Computed values

## Li4Ag4SO3 [Imm2]
SevenNet-0 (machine-learned potential) results
transverse speed of sound in a polycrystal: 1.502 km/s
elastic Debye temperature: 200.2 K

## Ti6VW3Si6 [No. 149]
PET-MAD-S 1.6 (machine-learned potential) results
transverse speed of sound in a polycrystal: 3.760 km/s
elastic Debye temperature: 505.2 K

## NiPtAs4 [No. 14]
PBEsol results
transverse speed of sound in a polycrystal: 2.923 km/s
elastic Debye temperature: 378.7 K

## HfZrTiSiO8 [I-4m2]
PBE results
transverse speed of sound in a polycrystal: 3.636 km/s
elastic Debye temperature: 534.1 K

## Mg2ZnCd5O8 [No. 6]
MACE-MPA-0+D3(BJ) (machine-learned potential) results
transverse speed of sound in a polycrystal: 2.018 km/s
elastic Debye temperature: 277.5 K

## Fe4CoNi3Al8 [No. 221]
PBE results
transverse speed of sound in a polycrystal: 4.304 km/s
elastic Debye temperature: 623.0 K

## LaLuSc2Al4O12 [No. 12]
MACE-MPA-0 (machine-learned potential) results
transverse speed of sound in a polycrystal: 4.008 km/s
elastic Debye temperature: 590.6 K

## Hg2ZnCdTe4 [No. 121]
Stillinger-Weber (force field) results
transverse speed of sound in a polycrystal: 1.567 km/s
elastic Debye temperature: 164.2 K

## Zr3TiLi4 [No. 107]
PET-OMat-S (machine-learned potential) results
transverse speed of sound in a polycrystal: 2.206 km/s
elastic Debye temperature: 263.7 K

## Ga4AsP3 [No. 215]
MACE-MPA-0 (machine-learned potential) results
transverse speed of sound in a polycrystal: 3.145 km/s
elastic Debye temperature: 374.5 K

## AlGa3TeSeS2 [P1]
SevenNet-l3i5 (machine-learned potential) results
transverse speed of sound in a polycrystal: 1.763 km/s
elastic Debye temperature: 196.0 K

## Cd6SeS5 [No. 8]
Stillinger-Weber (force field) results
transverse speed of sound in a polycrystal: 2.816 km/s
elastic Debye temperature: 316.3 K